ZnSiO₃ ilmenite, +2% equibiaxial strain in (10-10) / HSE / computed band gap 5.47 eV
ordered Si₀.₃Ge₀.₇ [#119] / GGA-PBEsol (remark: doubtful: the gap is so narrow that the bands may be inverted) / hole mass (harmonic mean over directions) 0.106 m_e
GaAl4As5 [I-4m2], +2% uniaxial strain along [110] / HSE / volume 23.0 Å³/atom
ordered Mg₀.₄Zn₀.₆O [#44] / r²SCAN / mean electron effective mass 0.28 m_e
Ba-Li-Ag-In compound Ba₂LiAg₃In₄ [#115] / r²SCAN / computed band gap 0.00 eV
BaGe3O4 [P-62c] / WC / mean electron effective mass 0.46 m_e
Sc-Au-Ga compound ScAuGa [#187] / LDA (remark: doubtful: it includes the strain energy of another functional's geometry) / formation energy -0.78 eV/atom
C₄H₄TlI₃N₂ [#2], +1.5% uniaxial strain parallel to [010] / GW (G0W0 from r2SCAN) / computed smallest direct gap 4.035 eV